Simulation summary

PBEsol on HSE06 geometries gives B on C's site next to Ge on Si's site in 4H-SiC (P63mc) (4H polytype, charge 0, spin 1/2, on the hexagonal site of Si and the quasi-cubic site of C, about C1 symmetry, nucleus: Si with 3 C at 1.87 to 1.90 Å and 1 B at 1.98 Å, 1.98 Å from the atom with the most spin) (remark: the isotropic part lacks core polarization) an isotropic ²⁹Si hyperfine coupling a of -23.4 MHz and an axial ²⁹Si hyperfine coupling b (A∥ = a + 2b) of -14.0 MHz.
hybrid DFT (HSE06) gives a Te–Te defect pair (Te_Si–Te_Si) in c-Si (charge +1, spin 1/2, about C3v symmetry, nucleus: Si with 3 Si at 2.33 to 2.34 Å and 1 Te at 2.57 Å, with the most spin, mean of 3 alike) (remark: probably depends on the cell's size; the isotropic part lacks core polarization) an isotropic ²⁹Si hyperfine coupling a of -11.4 MHz and an axial ²⁹Si hyperfine coupling b (A∥ = a + 2b) of -9.27 MHz.